DFT results

Within DFT-r2SCAN, orthorhombic C₂Sn₅Pb (space group Pmm2) is found to have a mean Sn NN distance of 2.201 Å.